Calculated properties

## Ge-doped antipolar o-ZrO2 (Pbca) with Ge on 3.12% of cation sites and 3.12% of O sites vacant without charge compensation, stress-free, one quasi-random Zr31GeO62 cell
r2SCAN+rVV10 results
remark: not checked against measurements
energy relative to the polar orthorhombic Pca2_1 phase: -1.4 meV per formula unit

## antipolar orthorhombic (Pbca) ZrO2 with In on 3.12% of the cation sites and Ta on 3.12% of the cation sites, stress-free, one quasi-random Zr30InTaO64 cell
LDA results
remark: not checked against measurements
energy relative to the polar orthorhombic Pca2_1 phase: -14.0 meV per formula unit